DFT results

VMo in Fd-3m, (110) surface, 8.6 Å film by hybrid DFT (HSE06) (remark: doubtful) -> electronic DOS in a window of about ±0.2 eV centered on the Fermi energy 0.781 states/eV per atom
trigonal Co$_{3}$FeNi$_{2}$ in P3m1 by HISS -> electronic DOS in a window of about ±0.2 eV centered on the Fermi energy 0.333 states/eV per atom, electron spin polarization in an energy window around E$_{F}$ -41.63 %, maximum spin magnetic moment on a single atom 3.253 μ_B
hexagonal CrRh$_{3}$ in P$\bar{6}$m2, (11$\bar{2}$0) face, 4.0 Å thick layer by HSE03 -> electronic DOS in a window of about ±0.2 eV centered on the Fermi energy 0.871 states/eV per atom
tetragonal Ga$_{3}$In in I4/mmm by DFT (r2SCAN) -> electronic DOS in a window of about ±0.2 eV centered on the Fermi energy 0.354 states/eV per atom, ⟨v$_{F}$⟩ 15.76 10⁵ m/s
Bi$_{2}$Ni$_{3}$Te$_{2}$, film with its surfaces parallel to the (001) planes, ≈12-Å-thick layer, indices in the ordered crystal's lattice basis by HISS -> electronic DOS in a window of about ±0.2 eV centered on the Fermi energy 0.447 states/eV per atom
B1 AmP, (001) face, 11.2 Å thick layer by DFT (LDA) -> electronic DOS in a window of about ±0.2 eV centered on the Fermi energy 1.574 states/eV per atom, electron spin polarization in an energy window around E$_{F}$ 98.75 %, maximum spin magnetic moment on a single atom 5.775 μ_B
hexagonal Cu$_{4}$Ge$_{2}$Ti$_{3}$ in P$\bar{6}$2m by r2SCAN+rVV10 -> electronic DOS in a window of about ±0.2 eV centered on the Fermi energy 0.449 states/eV per atom
CHf$_{2}$Tl MAX phase, (10$\bar{1}$0) face, 14.3 Å thick layer by DFT-PBEsol -> electronic DOS in a window of about ±0.2 eV centered on the Fermi energy 0.489 states/eV per atom
stannite Cu$_{2}$FeS$_{4}$Sn, (100) face, 8.1 Å thick layer by DFT (LDA) (remark: not the ground state) -> electronic DOS in a window of about ±0.2 eV centered on the Fermi energy 0.678 states/eV per atom, electron spin polarization in an energy window around E$_{F}$ -9.27 %, maximum spin magnetic moment on a single atom 2.790 μ_B
α-Cr, (311) face, 8.9 Å thick layer by DFT-PBEsol -> electronic DOS in a window of about ±0.2 eV centered on the Fermi energy 0.863 states/eV per atom
Zr3TiN4 in I4/mmm, (100) surface, 11.2 Å film by r2SCAN+SOC -> electronic DOS in a window of about ±0.2 eV centered on the Fermi energy 0.382 states/eV per atom
tetragonal AlCo$_{2}$Ir in P4/mmm, (110) face, 9.2 Å thick layer by MS-PBEl -> electronic DOS in a window of about ±0.2 eV centered on the Fermi energy 0.711 states/eV per atom, electron spin polarization in an energy window around E$_{F}$ -13.41 %, maximum spin magnetic moment on a single atom 1.747 μ_B